DFT results

| Formula | Space group | Case | Method | Result |
|---|---|---|---|---|
| V₃TeSe₅ | Cm | in the Ta₃TeSe₅ lattice | r2SCAN+D3(BJ) | average nearest-neighbor distance ⟨dNN⟩ 2.478 Å; mean first-shell distance ⟨R⟩ for the V site 2.533 Å |
| TaPt4Al5 | P4/mmm | on the lattice of TaNi4Al5 | r²SCAN | average nearest-neighbor distance ⟨dNN⟩ 2.524 Å; average Pt-site bond length (8 nearest neighbors) 2.516 Å |
| Pd4In | Imma | on the lattice of Au4In | r²SCAN | average nearest-neighbor distance ⟨dNN⟩ 2.845 Å; mean first-shell distance ⟨R⟩ for the Pd site 2.990 Å |
| YAlPAs | Cm | in the SbAlPAs lattice | r²SCAN | average nearest-neighbor distance ⟨dNN⟩ 2.542 Å; average Y-site bond length (4 nearest neighbors) 2.922 Å |